DFT results

Compound & Symmetry & Method & Remark & Formation energy referenced to the C2/m phases of Ba$_{3}$WO$_{6}$ and Sr$_{3}$WO$_{6}$ [meV/atom] \\
\hline
Ba$_{2}$SrWO$_{6}$ & #12 & GGA-PBEsol & doubtful: the cell and its end members may not have kept one structure & -58.76 \\